We ran r²SCAN on KCu4As2 (R-3m) and found that its R at λ = 450 nm is 43 %, its R at λ = 550 nm is 39 %, its R at λ = 633 nm is 38 % and its R at λ = 650 nm is 38 %.
We ran r²SCAN on Hf₂NiIr (P2₁/m, no. 11) and found that its R at λ = 450 nm is 47 %, its R at λ = 550 nm is 55 %, its R at λ = 633 nm is 57 % and its R at λ = 650 nm is 58 %.
When Ni₂NbGa (P6₃/mmc, no. 194) is calculated with r²SCAN, the R at λ = 450 nm is 55 %, the R at λ = 550 nm is 60 %, the R at λ = 633 nm is 58 % and the R at λ = 650 nm is 57 %.
We ran r²SCAN on Sr2Pd6BAs (R-3m) and found that its R at λ = 450 nm is 40 %, its R at λ = 550 nm is 51 %, its R at λ = 633 nm is 50 % and its R at λ = 650 nm is 49 %.
When LaPd₈In₂ (C2/m, no. 12) is calculated with r²SCAN, the R at λ = 450 nm is 51 %, the R at λ = 550 nm is 54 %, the R at λ = 633 nm is 55 % and the R at λ = 650 nm is 55 %.
When La₂Au₃Sb (Pmm2, no. 25) is calculated with r²SCAN, the R at λ = 450 nm is 42 %, the R at λ = 550 nm is 45 %, the R at λ = 633 nm is 47 % and the R at λ = 650 nm is 47 %.
We ran r²SCAN on Pd₂GeSb (Pmc2₁, no. 26) and found that its R at λ = 450 nm is 56 %, its R at λ = 550 nm is 57 %, its R at λ = 633 nm is 59 % and its R at λ = 650 nm is 59 %.
When Ti₅Rh₂In₄ (Pbam, no. 55) is calculated with r²SCAN, the R at λ = 450 nm is 50 %, the R at λ = 550 nm is 53 %, the R at λ = 633 nm is 55 % and the R at λ = 650 nm is 55 %.
When BaAuGa₂Sn (Imm2, no. 44) is calculated with r²SCAN, the R at λ = 450 nm is 55 %, the R at λ = 550 nm is 54 %, the R at λ = 633 nm is 55 % and the R at λ = 650 nm is 56 %.
When Cu₂SbSe₃ (C2/m, no. 12) is calculated with r2SCAN+rVV10, the R at λ = 450 nm is 39 %, the R at λ = 550 nm is 38 %, the R at λ = 633 nm is 35 % and the R at λ = 650 nm is 34 %.
When Au₃In₂Sb₂ (C2/m, no. 12) is calculated with r²SCAN, the R at λ = 450 nm is 68 %, the R at λ = 550 nm is 67 %, the R at λ = 633 nm is 66 % and the R at λ = 650 nm is 66 %.
When V₃Pd₂ (I4/mmm, no. 139) is calculated with r²SCAN, the R at λ = 450 nm is 59 %, the R at λ = 550 nm is 64 %, the R at λ = 633 nm is 62 % and the R at λ = 650 nm is 62 %.
When Sc3Rh5B2 (P4/mbm) is calculated with r²SCAN, the R at λ = 450 nm is 39 %, the R at λ = 550 nm is 45 %, the R at λ = 633 nm is 52 % and the R at λ = 650 nm is 53 %.
When Y₂ScGe₂ (P4/mbm, no. 127) is calculated with r²SCAN, the R at λ = 450 nm is 45 %, the R at λ = 550 nm is 45 %, the R at λ = 633 nm is 45 % and the R at λ = 650 nm is 44 %.
When Sr₄CdZn (P4/mmm, no. 123) is calculated with r²SCAN, the R at λ = 450 nm is 42 %, the R at λ = 550 nm is 73 %, the R at λ = 633 nm is 73 % and the R at λ = 650 nm is 73 %.
We ran r²SCAN on LaCu₄Si₃ (P4/mmm, no. 123) and found that its R at λ = 450 nm is 44 %, its R at λ = 550 nm is 38 %, its R at λ = 633 nm is 42 % and its R at λ = 650 nm is 46 %.
We ran r²SCAN on BaPt2Ge2 (I4/mmm) and found that its R at λ = 450 nm is 45 %, its R at λ = 550 nm is 60 %, its R at λ = 633 nm is 66 % and its R at λ = 650 nm is 66 %.
When La₂CuAu₃Al₄ (P-4m2, no. 115) is calculated with r²SCAN, the R at λ = 450 nm is 51 %, the R at λ = 550 nm is 48 %, the R at λ = 633 nm is 52 % and the R at λ = 650 nm is 54 %.
We ran r²SCAN on Sr₂ScPd₄Ge₃ (P-4m2, no. 115) and found that its R at λ = 450 nm is 49 %, its R at λ = 550 nm is 46 %, its R at λ = 633 nm is 54 % and its R at λ = 650 nm is 54 %.
When Rh₃In₂Sb (Cmcm, no. 63) is calculated with r²SCAN, the R at λ = 450 nm is 50 %, the R at λ = 550 nm is 58 %, the R at λ = 633 nm is 59 % and the R at λ = 650 nm is 59 %.
We ran r²SCAN on Th₂Ga (I4/mcm, no. 140) and found that its R at λ = 450 nm is 75 %, its R at λ = 550 nm is 71 %, its R at λ = 633 nm is 70 % and its R at λ = 650 nm is 70 %.
When ScCu5Al7 (Imm2) is calculated with r²SCAN, the R at λ = 450 nm is 62 %, the R at λ = 550 nm is 61 %, the R at λ = 633 nm is 62 % and the R at λ = 650 nm is 61 %.
When SrCa12Zn6 (Im-3) is calculated with r²SCAN, the R at λ = 450 nm is 71 %, the R at λ = 550 nm is 70 %, the R at λ = 633 nm is 74 % and the R at λ = 650 nm is 75 %.
We ran r²SCAN on Y2MgFe2 (P4/mbm) and found that its R at λ = 450 nm is 54 %, its R at λ = 550 nm is 53 %, its R at λ = 633 nm is 57 % and its R at λ = 650 nm is 58 %.